Computed values

At the binary-encounter-Bethe (BEB) theory on Hartree-Fock orbitals with an ωB97M-V threshold level, gaseous MoO (name: molybdenum monoxide) (remark: not checked against measurements; Hartree-Fock's electronic state may differ from DFT's) shows a kiz (Maxwellian, Te = 2 eV) of 5.8e-16 m³/s, a kiz (Maxwellian, Te = 3 eV) of 3.1e-15 m³/s, a kiz (Maxwellian, Te = 5 eV) of 1.4e-14 m³/s and a kiz (Maxwellian, Te = 10 eV) of 5.7e-14 m³/s.

According to binary-encounter-Bethe (BEB) theory on Hartree-Fock orbitals with an ωB97M-V threshold, gaseous Pt(CO)2(SMe2) (name: dicarbonyl(dimethyl sulfide)platinum) (remark: not checked against measurements; Hartree-Fock's electronic state may differ from DFT's) has a kiz (Maxwellian, Te = 2 eV) of 7e-16 m³/s, a kiz (Maxwellian, Te = 3 eV) of 4.7e-15 m³/s, a kiz (Maxwellian, Te = 5 eV) of 2.7e-14 m³/s and a kiz (Maxwellian, Te = 10 eV) of 1.4e-13 m³/s.

At the binary-encounter-Bethe (BEB) theory on Hartree-Fock orbitals with an ωB97M-V threshold level, gaseous ZrCl(OH) (name: chloro(hydroxo)zirconium) (remark: not checked against measurements; its ionization threshold is unsure; Hartree-Fock's electronic state may differ from DFT's; a ground state's spin is unsure) shows a kiz (Maxwellian, Te = 2 eV) of 9.2e-16 m³/s, a kiz (Maxwellian, Te = 3 eV) of 4.6e-15 m³/s, a kiz (Maxwellian, Te = 5 eV) of 2.1e-14 m³/s and a kiz (Maxwellian, Te = 10 eV) of 8.5e-14 m³/s.

According to binary-encounter-Bethe (BEB) theory on Hartree-Fock orbitals with an ωB97M-V threshold, gaseous BiMe2 (name: dimethylbismuth) (remark: not checked against measurements) has a kiz (Maxwellian, Te = 2 eV) of 1e-15 m³/s, a kiz (Maxwellian, Te = 3 eV) of 5.5e-15 m³/s, a kiz (Maxwellian, Te = 5 eV) of 2.5e-14 m³/s and a kiz (Maxwellian, Te = 10 eV) of 1e-13 m³/s.

According to binary-encounter-Bethe (BEB) theory on Hartree-Fock orbitals with an ωB97M-V threshold, gaseous RuCl2(CO)4 (name: tetracarbonyldichlororuthenium) (remark: not checked against measurements; Hartree-Fock's electronic state may differ from DFT's) has a kiz (Maxwellian, Te = 2 eV) of 5e-16 m³/s, a kiz (Maxwellian, Te = 3 eV) of 3.9e-15 m³/s, a kiz (Maxwellian, Te = 5 eV) of 2.5e-14 m³/s and a kiz (Maxwellian, Te = 10 eV) of 1.3e-13 m³/s.

At the binary-encounter-Bethe (BEB) theory on Hartree-Fock orbitals with an ωB97M-V threshold level, gaseous ZrCl4(NMe3) (name: tetrachloro(trimethylamine)zirconium) (remark: not checked against measurements; Hartree-Fock's electronic state may differ from DFT's) shows a kiz (Maxwellian, Te = 2 eV) of 3.7e-16 m³/s, a kiz (Maxwellian, Te = 3 eV) of 3.8e-15 m³/s, a kiz (Maxwellian, Te = 5 eV) of 2.9e-14 m³/s and a kiz (Maxwellian, Te = 10 eV) of 1.7e-13 m³/s.

At the binary-encounter-Bethe (BEB) theory on Hartree-Fock orbitals with an ωB97M-V threshold level, gaseous Bi(OH)2 (name: dihydroxobismuth) (remark: not checked against measurements) shows a kiz (Maxwellian, Te = 2 eV) of 4e-16 m³/s, a kiz (Maxwellian, Te = 3 eV) of 2.3e-15 m³/s, a kiz (Maxwellian, Te = 5 eV) of 1.2e-14 m³/s and a kiz (Maxwellian, Te = 10 eV) of 5.7e-14 m³/s.

At the binary-encounter-Bethe (BEB) theory on Hartree-Fock orbitals with an ωB97M-V threshold level, gaseous HfCp(OH)2 (name: (cyclopentadienyl)dihydroxohafnium) (remark: not checked against measurements; Hartree-Fock's electronic state may differ from DFT's) shows a kiz (Maxwellian, Te = 2 eV) of 1.6e-15 m³/s, a kiz (Maxwellian, Te = 3 eV) of 7.6e-15 m³/s, a kiz (Maxwellian, Te = 5 eV) of 3.4e-14 m³/s and a kiz (Maxwellian, Te = 10 eV) of 1.4e-13 m³/s.